compound; space group; case; method; result
Mo2SeTe3; P3m1; -1% uniaxial strain along [0001]; rev-vdW-DF2; "lattice parameter a 3.478 Å; cell length c 13.65 Å; crystal density 7.586 g/cm3; average distance from each atom to its closest neighbor 2.671 Å; smallest first-neighbour distance of selenium 2.568 Å; longest center-to-vertex distance in the Se coordination polyhedron 2.568 Å"
Ti7HfSi8; Pm; -1% uniaxial strain parallel to [010]; r2SCAN meta-GGA; "lattice parameter a 8.271 Å; unit-cell edge length b 3.615 Å; cell length c 8.306 Å; crystal density 5.116 g/cm3; average distance from each atom to its closest neighbor 2.480 Å; smallest first-neighbour distance of hafnium 2.623 Å"